Computed values

4H-silicon carbide, O at the C position complexed with O at the C position (O_C–O_C), 4H phase, q = 0, C lattice site with 4 C–Si distances of 1.88–1.90 Å by r2SCAN meta-GGA (remark: such values missed their lab check) → defect-induced change in the 1s binding energy of one carbon atom 2.6 Å from the center of the defect (initial-state model, relative to the perfect crystal) -0.26 eV, defect-induced change in the 1s binding energy of one carbon atom 2.8 Å from the center of the defect (initial-state model, relative to the perfect crystal) -0.24 eV, defect-induced change in the 1s binding energy of one carbon atom 3.3 Å from the center of the defect (initial-state model, relative to the perfect crystal) 0.05 eV, defect-induced change in the 1s binding energy of one carbon atom 3.8 Å from the center of the defect (initial-state model, relative to the perfect crystal) 0.34 eV, defect-induced change in the 1s binding energy of one carbon atom 3.9 Å from the center of the defect (initial-state model, relative to the perfect crystal) 0.06 eV, defect-induced change in the 1s binding energy of one carbon atom 4.0 Å from the center of the defect (initial-state model, relative to the perfect crystal) 0.32 eV